baddeleyite-type HfO2, complex formed by an Al dopant on a Hf site and an Al dopant on a Hf site, net spin moment: 0 μB for charge 0, 1 μB for charge -1, metastable defect configuration for charge -1 by hybrid DFT (HSE06) (remark: a lower electronic state was found; one charge is never the lowest (negative U); from an extrapolated curve; such values missed their lab check) -> structural relaxation energy of the q = -1 state from the atomic positions of the q = 0 state 4.15 eV, Huang–Rhys factor on the q = -1 potential energy surface, starting from the q = 0 structure 130
HfZrO4 [#7], complex formed by a Mg dopant on a Hf site and H at an interstitial site, total magnetic moment 0 μB for q = +1 and 1 μB for q = 0 by HISS (remark: one charge is never the lowest (negative U); from an extrapolated curve; such values missed their lab check) -> structural relaxation energy of the q = +1 state from the atomic positions of the q = 0 state 3.93 eV, structural relaxation energy of the q = 0 state from the atomic positions of the q = +1 state 4.88 eV
c-Si, complex formed by a substitutional C impurity and Fe at an interstitial site, net spin moment: 3 μB for charge +1, 2 μB for charge 0, metastable defect configuration for charge 0 by DFT (r2SCAN) (remark: the pair isn't bound at some charges; such values missed their lab check) -> structural relaxation energy of the q = +1 state from the atomic positions of the q = 0 state 0.11 eV, Huang–Rhys factor on the q = +1 potential energy surface, starting from the q = 0 structure 5.1, ħΩ (charge +1, +1/0 configuration coordinate) 22 meV, structural relaxation energy of the q = 0 state from the atomic positions of the q = +1 state 0.09 eV, Huang–Rhys factor on the q = 0 potential energy surface, starting from the q = +1 structure 4.2, ħΩ (charge 0, +1/0 configuration coordinate) 22 meV
wurtzite AlN [#186], complex formed by a B dopant on an Al site and a vacancy on the N sublattice, total magnetic moment 1 μB for q = 0 and 0 μB for q = -1 by HISS (remark: a lower electronic state was found; such values missed their lab check) -> structural relaxation energy of the q = 0 state from the atomic positions of the q = -1 state 1.86 eV, structural relaxation energy of the q = -1 state from the atomic positions of the q = 0 state 1.56 eV
C [#227], Be–vacancy pair, total magnetic moment 1 μB for q = -1 and 2 μB for q = -2 by DD-r2SCAN (remark: such values missed their lab check) -> structural relaxation energy of the q = -1 state from the atomic positions of the q = -2 state 0.08 eV, Huang–Rhys factor on the q = -1 potential energy surface, starting from the q = -2 structure 1.5, ħΩ (charge -1, -1/-2 configuration coordinate) 54 meV, structural relaxation energy of the q = -2 state from the atomic positions of the q = -1 state 0.20 eV, Huang–Rhys factor on the q = -2 potential energy surface, starting from the q = -1 structure 2.9, ħΩ (charge -2, -1/-2 configuration coordinate) 68 meV
rutile GeO2 [P42/mnm], Nb on Ge's site, net spin 0 μB at charge +1 and 1 μB at charge 0 by hybrid DFT (HSE06) (remark: such values missed their lab check) -> structural relaxation energy of the q = +1 state from the atomic positions of the q = 0 state 0.81 eV, Huang–Rhys factor on the q = +1 potential energy surface, starting from the q = 0 structure 11, ħΩ (charge +1, +1/0 configuration coordinate) 64 meV, structural relaxation energy of the q = 0 state from the atomic positions of the q = +1 state 0.81 eV, Huang–Rhys factor on the q = 0 potential energy surface, starting from the q = +1 structure 11, ħΩ (charge 0, +1/0 configuration coordinate) 63 meV
β-Si3N4 [P63/m], B on Si's site next to a vacancy of N, on the N site with 3 Si neighbours at a mean 1.73 Å, net spin 0 μB at charge 0 and 1 μB at charge -1 by DD-r2SCAN (remark: one charge is never the lowest (negative U); such values missed their lab check) -> structural relaxation energy of the q = 0 state from the atomic positions of the q = -1 state 0.91 eV, Huang–Rhys factor on the q = 0 potential energy surface, starting from the q = -1 structure 18, ħΩ (charge 0, 0/-1 configuration coordinate) 44 meV, structural relaxation energy of the q = -1 state from the atomic positions of the q = 0 state 0.86 eV, Huang–Rhys factor on the q = -1 potential energy surface, starting from the q = 0 structure 17, ħΩ (charge -1, 0/-1 configuration coordinate) 43 meV
zincite (ZnO), vanadium dopant on a Zn site, total magnetic moment 1 μB for q = +2 and 2 μB for q = +1 by DD-r2SCAN (remark: such values missed their lab check) -> structural relaxation energy of the q = +2 state from the atomic positions of the q = +1 state 1.17 eV, Huang–Rhys factor on the q = +2 potential energy surface, starting from the q = +1 structure 20, ħΩ (charge +2, +2/+1 configuration coordinate) 56 meV, structural relaxation energy of the q = +1 state from the atomic positions of the q = +2 state 1.22 eV, Huang–Rhys factor on the q = +1 potential energy surface, starting from the q = +2 structure 22, ħΩ (charge +1, +2/+1 configuration coordinate) 53 meV
bixbyite In2O3 [Ia-3], Tc on In's site, on the In site with 6 O neighbours at a mean 2.18 Å, net spin 2 μB at charge +2 and 3 μB at charge +1, in a metastable form at charge +2 by DFT (r2SCAN) (remark: such values missed their lab check) -> structural relaxation energy of the q = +2 state from the atomic positions of the q = +1 state 0.66 eV, Huang–Rhys factor on the q = +2 potential energy surface, starting from the q = +1 structure 13, ħΩ (charge +2, +2/+1 configuration coordinate) 43 meV, structural relaxation energy of the q = +1 state from the atomic positions of the q = +2 state 0.78 eV, Huang–Rhys factor on the q = +1 potential energy surface, starting from the q = +2 structure 16, ħΩ (charge +1, +2/+1 configuration coordinate) 44 meV
InGaZnO4 [#10], complex formed by a Sn dopant on a Ga site and a W dopant on an In site, cation-ordered structure, In site coordinated by 6 O, average distance 2.19 Å, total magnetic moment 1 μB for q = +3 and 2 μB for q = +2 by DD-r2SCAN (remark: the same atoms are lower as another defect; the pair isn't bound at some charges; such values missed their lab check) -> structural relaxation energy of the q = +3 state from the atomic positions of the q = +2 state 1.01 eV, Huang–Rhys factor on the q = +3 potential energy surface, starting from the q = +2 structure 28, ħΩ (charge +3, +3/+2 configuration coordinate) 31 meV, structural relaxation energy of the q = +2 state from the atomic positions of the q = +3 state 1.06 eV, Huang–Rhys factor on the q = +2 potential energy surface, starting from the q = +3 structure 30, ħΩ (charge +2, +3/+2 configuration coordinate) 30 meV
C-type Y2O3, Si dopant on an Y site, 6-fold O-coordinated Y site, mean distance 2.28 Å, total magnetic moment 1 μB for q = 0 and 0 μB for q = -1, metastable configuration for q = 0 by DD-r2SCAN (remark: it has rearranged away from the named sites; one charge is never the lowest (negative U); such values missed their lab check) -> structural relaxation energy of the q = 0 state from the atomic positions of the q = -1 state 1.52 eV, Huang–Rhys factor on the q = 0 potential energy surface, starting from the q = -1 structure 34, ħΩ (charge 0, 0/-1 configuration coordinate) 41 meV, structural relaxation energy of the q = -1 state from the atomic positions of the q = 0 state 1.52 eV, Huang–Rhys factor on the q = -1 potential energy surface, starting from the q = 0 structure 32, ħΩ (charge -1, 0/-1 configuration coordinate) 44 meV
monoclinic ZrO2 [#14], As dopant on a Zr site, total magnetic moment 1 μB for q = 0 and 0 μB for q = -1 by DFT (r2SCAN) (remark: one charge is never the lowest (negative U); such values missed their lab check) -> structural relaxation energy of the q = 0 state from the atomic positions of the q = -1 state 0.84 eV, Huang–Rhys factor on the q = 0 potential energy surface, starting from the q = -1 structure 19, ħΩ (charge 0, 0/-1 configuration coordinate) 36 meV, structural relaxation energy of the q = -1 state from the atomic positions of the q = 0 state 1.06 eV, Huang–Rhys factor on the q = -1 potential energy surface, starting from the q = 0 structure 24, ħΩ (charge -1, 0/-1 configuration coordinate) 39 meV
sinoite (Si2N2O), Fe dopant on a Si site, total magnetic moment 4 μB for q = 0 and 5 μB for q = -1 by hybrid DFT (HSE06) (remark: such values missed their lab check) -> structural relaxation energy of the q = 0 state from the atomic positions of the q = -1 state 0.70 eV, Huang–Rhys factor on the q = 0 potential energy surface, starting from the q = -1 structure 12, ħΩ (charge 0, 0/-1 configuration coordinate) 43 meV, structural relaxation energy of the q = -1 state from the atomic positions of the q = 0 state 0.85 eV, Huang–Rhys factor on the q = -1 potential energy surface, starting from the q = 0 structure 15, ħΩ (charge -1, 0/-1 configuration coordinate) 48 meV
zinc-blende BP [#216], Sn dopant on a P site by DD-RSH-CAM (remark: unreliable, as a larger cell changes the relaxation energy greatly; this method missed its lab check on levels) -> lattice reorganization energy λ (e⁻ capture, initial q = 0) 0.14 eV
tetragonal SrTiO3 [#140], Os dopant on a Ti site, total magnetic moment 0 μB for q = +4 and 1 μB for q = +3 by HISS (remark: an unsure charge correction; depends on the cell's size; may include a distortion of the host itself; such values missed their lab check) -> structural relaxation energy of the q = +4 state from the atomic positions of the q = +3 state 0.85 eV, Huang–Rhys factor on the q = +4 potential energy surface, starting from the q = +3 structure 16, ħΩ (charge +4, +4/+3 configuration coordinate) 42 meV, structural relaxation energy of the q = +3 state from the atomic positions of the q = +4 state 0.88 eV, Huang–Rhys factor on the q = +3 potential energy surface, starting from the q = +4 structure 17, ħΩ (charge +3, +4/+3 configuration coordinate) 42 meV
4H-SiC [P63mc], S on C's site next to a vacancy of C, on the hexagonal site of C and the quasi-cubic site of C, net spin 0 μB at charge +2 and 1 μB at charge +1 by DD-r2SCAN (remark: such values missed their lab check) -> structural relaxation energy of the q = +2 state from the atomic positions of the q = +1 state 0.67 eV, Huang–Rhys factor on the q = +2 potential energy surface, starting from the q = +1 structure 22, ħΩ (charge +2, +2/+1 configuration coordinate) 27 meV, structural relaxation energy of the q = +1 state from the atomic positions of the q = +2 state 0.78 eV, Huang–Rhys factor on the q = +1 potential energy surface, starting from the q = +2 structure 22, ħΩ (charge +1, +2/+1 configuration coordinate) 32 meV
diamond-cubic Ge [#227], substitutional Pd impurity, total magnetic moment 0 μB for q = 0 and 1 μB for q = -1 by hybrid DFT (HSE06) (remark: the spin is unsure; such values missed their lab check) -> structural relaxation energy of the q = 0 state from the atomic positions of the q = -1 state 0.15 eV, Huang–Rhys factor on the q = 0 potential energy surface, starting from the q = -1 structure 18, ħΩ (charge 0, 0/-1 configuration coordinate) 9 meV, structural relaxation energy of the q = -1 state from the atomic positions of the q = 0 state 0.11 eV, Huang–Rhys factor on the q = -1 potential energy surface, starting from the q = 0 structure 15, ħΩ (charge -1, 0/-1 configuration coordinate) 7 meV
alpha-Al2O3 [R-3c], Hg on Al's site, net spin 2 μB at charge +1 and 1 μB at charge 0 by hybrid DFT (HSE06) (remark: such values missed their lab check) -> structural relaxation energy of the q = +1 state from the atomic positions of the q = 0 state 0.96 eV, Huang–Rhys factor on the q = +1 potential energy surface, starting from the q = 0 structure 20, ħΩ (charge +1, +1/0 configuration coordinate) 34 meV, structural relaxation energy of the q = 0 state from the atomic positions of the q = +1 state 1.05 eV, Huang–Rhys factor on the q = 0 potential energy surface, starting from the q = +1 structure 22, ħΩ (charge 0, +1/0 configuration coordinate) 35 meV
beta-Ga2O3 [C2/m], C on O's site next to a vacancy of O, on the O site with 3 Ga neighbours at a mean 1.91 Å and the O site with 4 Ga neighbours at a mean 2.01 Å, net spin 0 μB at charge +2 and 1 μB at charge +1, in a metastable form at charge +2 by hybrid DFT (HSE06) (remark: one charge is never the lowest (negative U); such values missed their lab check) -> structural relaxation energy of the q = +2 state from the atomic positions of the q = +1 state 0.93 eV, Huang–Rhys factor on the q = +2 potential energy surface, starting from the q = +1 structure 20, ħΩ (charge +2, +2/+1 configuration coordinate) 40 meV, structural relaxation energy of the q = +1 state from the atomic positions of the q = +2 state 0.95 eV, Huang–Rhys factor on the q = +1 potential energy surface, starting from the q = +2 structure 20, ħΩ (charge +1, +2/+1 configuration coordinate) 40 meV
2H-WSe2 [P63/mmc], vacancy of W, net spin 2 μB at charge 0 and 3 μB at charge -1, in a metastable form at charge 0 by DD-r2SCAN (remark: the spin is unsure; such values missed their lab check) -> structural relaxation energy of the q = 0 state from the atomic positions of the q = -1 state 0.09 eV, Huang–Rhys factor on the q = 0 potential energy surface, starting from the q = -1 structure 9.8, ħΩ (charge 0, 0/-1 configuration coordinate) 9 meV, structural relaxation energy of the q = -1 state from the atomic positions of the q = 0 state 0.08 eV, Huang–Rhys factor on the q = -1 potential energy surface, starting from the q = 0 structure 8.3, ħΩ (charge -1, 0/-1 configuration coordinate) 9 meV
cuprite (Cu2O), Mg dopant on a Cu site, net spin moment: 1 μB for charge 0, 0 μB for charge -1, metastable defect configuration for charge -1 by hybrid DFT (HSE06) (remark: it has rearranged away from the named sites; one charge would lose its carrier to a band; such values missed their lab check) -> structural relaxation energy of the q = 0 state from the atomic positions of the q = -1 state 0.09 eV, Huang–Rhys factor on the q = 0 potential energy surface, starting from the q = -1 structure 5.6, ħΩ (charge 0, 0/-1 configuration coordinate) 10 meV, structural relaxation energy of the q = -1 state from the atomic positions of the q = 0 state 0.06 eV, Huang–Rhys factor on the q = -1 potential energy surface, starting from the q = 0 structure 4.1, ħΩ (charge -1, 0/-1 configuration coordinate) 8 meV
zinc-blende AlAs [F-43m], Al on As's site, net spin 2 μB at charge +2 and 3 μB at charge +1 by HISS (remark: one charge is never the lowest (negative U); such values missed their lab check) -> structural relaxation energy of the q = +2 state from the atomic positions of the q = +1 state 0.47 eV, Huang–Rhys factor on the q = +2 potential energy surface, starting from the q = +1 structure 27, ħΩ (charge +2, +2/+1 configuration coordinate) 17 meV, structural relaxation energy of the q = +1 state from the atomic positions of the q = +2 state 1.00 eV, Huang–Rhys factor on the q = +1 potential energy surface, starting from the q = +2 structure 29, ħΩ (charge +1, +2/+1 configuration coordinate) 34 meV
alpha-quartz SiO2, complex formed by a S dopant on an O site and a Sn dopant on a Si site, net spin moment: 0 μB for charge +2, 1 μB for charge +1, metastable defect configuration for charge +2 by hybrid DFT (HSE06) (remark: it has rearranged away from the named sites; one charge is never the lowest (negative U); such values missed their lab check) -> structural relaxation energy of the q = +1 state from the atomic positions of the q = +2 state 3.46 eV
wurtzite GaN, complex formed by a Be dopant on a Ga site and a vacancy on the Ga sublattice, total magnetic moment 2 μB for q = 0 and 3 μB for q = -1 by hybrid DFT (HSE06) (remark: the same atoms are lower as another defect; may be a broken-symmetry spin state; the spin is unsure; such values missed their lab check) -> structural relaxation energy of the q = 0 state from the atomic positions of the q = -1 state 0.57 eV, Huang–Rhys factor on the q = 0 potential energy surface, starting from the q = -1 structure 15, ħΩ (charge 0, 0/-1 configuration coordinate) 33 meV, structural relaxation energy of the q = -1 state from the atomic positions of the q = 0 state 0.43 eV, Huang–Rhys factor on the q = -1 potential energy surface, starting from the q = 0 structure 11, ħΩ (charge -1, 0/-1 configuration coordinate) 30 meV